Simulation summary

Crystal	Space group	System	Theory	Mean atomic volume [Å³/atom]
TiSi3C4	P3m1	+0.8% uniaxial strain along [0001]	MS-B86bl	11.2
Ba$_2$O$_6$SbSn	Fm$\bar{3}$m	-	PBEsol	14.6
MgNi$_4$Y	F$\bar{4}$3m	-	HSEsol	13.5
Ca6HfSe8	Fm-3m	-	PBEsol	26.3